Computed values

## FeCo3 (I4/mmm)
r²SCAN results
Fe 3d contribution to N(E_F) in states per eV per Fe atom: 0.43
Co 3d contribution to N(E_F) in states per eV per Co atom: 0.54

## TiNb (#129)
r²SCAN results
Ti 3d contribution to N(E_F) in states per eV per Ti atom: 1.25
Nb 4d contribution to N(E_F) in states per eV per Nb atom: 1.01

## Ca3NiZn3 (#12)
r²SCAN results
Ca 3d contribution to N(E_F) in states per eV per Ca atom: 0.56
Ni 3d contribution to N(E_F) in states per eV per Ni atom: 0.46
Zn 3d contribution to N(E_F) in states per eV per Zn atom: 0.006

## Mn3Pd5Sn2 (#166)
r²SCAN results
Mn 3d contribution to N(E_F) in states per eV per Mn atom: 0.28
Pd 4d contribution to N(E_F) in states per eV per Pd atom: 0.23
Sn 5s contribution to N(E_F) in states per eV per Sn atom: 0.071
Sn 5p contribution to N(E_F) in states per eV per Sn atom: 0.53